First-principles data

Formula & Functional & Remark & Segregation energy relative to the most stable site in bulk Mo (negative = favourable) [eV] \\
\hline
C diffusion along the Σ3 (112)[1-10] symmetric tilt grain boundary in bcc Mo & RPBE & the same calculation in r2SCAN missed its lab check & -1.23 \\